Computed values

monoclinic hafnia, pair made of a Lu-on-Hf substitution and a Sn-on-Hf substitution (Lu_Hf–Sn_Hf), charge +1, spin 1, about C1 symmetry, nucleus: O with 3 Hf at 2.14 to 2.21 Å and 1 O at 2.26 Å, 4.52 Å from the atom with the most spin by r2SCAN on HSE06 geometries => C_Q(¹⁷O) -8.48 MHz, Voronoi spin population of the atom 0.534 electrons